Computed values

Compound  Case  Method  Remark  C 1s BE (vs. E_vac of the adsorbate-free surface, one-point calibration to experiment) [eV]
hydroxylated (001) face of monoclinic-phase HfO₂ bearing 7.6 bridging OH groups per square nanometer  C atom (in C4H12HfN2; bonded to 3 H and N; one of 4 alike) of the adsorbed product of the step O-H* + O-Hf(NMe2)3* → (O)2Hf(NMe2)2* + HNMe2 (earlier: Hf(NMe2)4 binds at O-H and loses NMe2 as HNMe2), adsorbate coverage of 0.95 per nm²  HSE06 ΔSCF on r2SCAN+rVV10 geometries  its lab check passed, but had no case like this; the product may have lower forms  290.60
OH-terminated amorphous Al₂O₃ (7.2 OH nm⁻²)  C atom (bonded to 2 H, O and C; one of 3 alike) of intact adsorbed (3-aminopropyl)triethoxysilane, adsorbate coverage of 0.45 per nm²  HSE06 ΔSCF on r2SCAN+rVV10 geometries  its lab check passed, but had no case like this; one small patch, and a learned potential made the glass; the surface is metastable, as it has a lower form  291.84
α-quartz SiO₂(101̄0) with 7.6 vicinal OH/nm²  C atom (bonded to 3 H and Al; C-Al 1.98 Å; one of 2 alike) of intact adsorbed AlMe3, adsorbate coverage of 0.76 per nm²  r2SCAN ΔSCF on r2SCAN+rVV10 geometries  its lab check passed, but had no case like this  288.75
(101̄0) face of beta-Si₃N₄ bearing 4.5 NH₂ and 4.5 NH species per square nanometre  C atom (in C5H7O2, which has no bond to the surface; bonded to H and 2 C) of reacted acetylacetone (enol) (split into C5H7O2 (with no bond to the surface) and H (on N)), adsorbate coverage of 0.76 per nm²  HSE06 ΔSCF on r2SCAN+rVV10 geometries  its lab check passed, but had no case like this; other products may be lower  288.06